compound & space group & theory & result \\
\hline
Cs2AcPuO6 & Fm-3m & r2SCAN & conduction-band effective mass 28.00 m_e \\
KMn(HSO$_4$)(SO$_4$)·2H$_2$O & P1, No. 1 & r²SCAN+U & site-averaged Mn spin moment (incl. induced contributions) 5 μ_B \\